Computed values

With HSE06 hybrid DFT, we obtain for a Pt interstitial (Ptᵢ) in amorphous Hf–O (33.3 at.% Hf and 66.7 at.% O) (remark: this method missed its lab check; a learned potential made the glass) a std. dev. over sites, vertical level vs. VBM, +4 → +3 of 0.81 eV, a std. dev. over sites, vertical level vs. VBM, +3 → +2 of 0.39 eV, a std. dev. over sites, vertical level vs. VBM, +2 → +1 of 0.39 eV, a std. dev. over sites, vertical level vs. VBM, +1 → +2 of 0.18 eV, a std. dev. over sites, vertical level vs. VBM, +1 → 0 of 0.28 eV and a std. dev. over sites, vertical level vs. VBM, 0 → +1 of 0.32 eV. With HSE06 hybrid DFT, we obtain for a Ni interstitial (Niᵢ) in amorphous In–Ga–Zn–O (14.3 at.% In, 14.3 at.% Ga, 14.3 at.% Zn and 57.1 at.% O) (remark: this method missed its lab check; a learned potential made the glass; often inside a band) a std. dev. over sites, vertical level vs. VBM, +2 → +3 of 0.08 eV.